DFT results

KLiPtBr6 (space group P312); r²SCAN+rVV10; mean atoms-in-molecules (AIM) charge on K: 0.86 e; mean atoms-in-molecules (AIM) charge on Li: 0.90 e; mean atoms-in-molecules (AIM) charge on Pt: 0.70 e; mean atoms-in-molecules (AIM) charge on Br: -0.41 e
TaNi2P (space group Pnma); r2SCAN; mean atoms-in-molecules (AIM) charge on Ta: 1.46 e; mean atoms-in-molecules (AIM) charge on Ni: -0.21 e; mean atoms-in-molecules (AIM) charge on P: -1.04 e
CaScRuO6 (space group P-31c); r2SCAN; mean atoms-in-molecules (AIM) charge on Ca: 1.66 e; mean atoms-in-molecules (AIM) charge on Sc: 2.09 e; mean atoms-in-molecules (AIM) charge on Ru: 2.39 e; mean atoms-in-molecules (AIM) charge on O: -1.02 e
triclinic Bi4V2O11 (space group P-1); r2SCAN; mean atoms-in-molecules (AIM) charge on Bi: 2.02 e; mean atoms-in-molecules (AIM) charge on V: 2.26 e; mean atoms-in-molecules (AIM) charge on O: -1.15 e
Sr2Ir4SnGe3 (space group P-4m2); r2SCAN; mean atoms-in-molecules (AIM) charge on Sr: 1.42 e; mean atoms-in-molecules (AIM) charge on Ir: -1.08 e; mean atoms-in-molecules (AIM) charge on Sn: 0.69 e; mean atoms-in-molecules (AIM) charge on Ge: 0.27 e
Rb2MnSe2 (space group Ibam); r²SCAN+rVV10; mean atoms-in-molecules (AIM) charge on Rb: 0.79 e; mean atoms-in-molecules (AIM) charge on Mn: 1.03 e; mean atoms-in-molecules (AIM) charge on Se: -1.30 e
triclinic C16H12MnN2O4 (space group P-1); r²SCAN+rVV10; mean atoms-in-molecules (AIM) charge on N: -1.35 e; mean atoms-in-molecules (AIM) charge on H: 0.09 e; mean atoms-in-molecules (AIM) charge on Mn: 1.60 e; mean atoms-in-molecules (AIM) charge on C: 0.32 e; mean atoms-in-molecules (AIM) charge on O: -1.29 e
trigonal SrIrSiO6 (space group P312); r2SCAN; mean atoms-in-molecules (AIM) charge on Sr: 1.71 e; mean atoms-in-molecules (AIM) charge on Ir: 2.25 e; mean atoms-in-molecules (AIM) charge on Si: 3.31 e; mean atoms-in-molecules (AIM) charge on O: -1.21 e
orthorhombic K2PbBr4 (space group Cmmm); r²SCAN+rVV10; mean atoms-in-molecules (AIM) charge on K: 0.84 e; mean atoms-in-molecules (AIM) charge on Pb: 1.18 e; mean atoms-in-molecules (AIM) charge on Br: -0.72 e
tetragonal MnPd2Pt9 (space group P4/mmm); r2SCAN; mean atoms-in-molecules (AIM) charge on Mn: 1.14 e; mean atoms-in-molecules (AIM) charge on Pd: 0.18 e; mean atoms-in-molecules (AIM) charge on Pt: -0.17 e
Ti10MnSb5 (space group I422); r2SCAN; mean atoms-in-molecules (AIM) charge on Ti: 0.96 e; mean atoms-in-molecules (AIM) charge on Mn: -1.02 e; mean atoms-in-molecules (AIM) charge on Sb: -1.71 e
monoclinic CeTe4Br6 (space group C2/m); r²SCAN+rVV10; mean atoms-in-molecules (AIM) charge on Ce: 2.04 e; mean atoms-in-molecules (AIM) charge on Te: 0.33 e; mean atoms-in-molecules (AIM) charge on Br: -0.56 e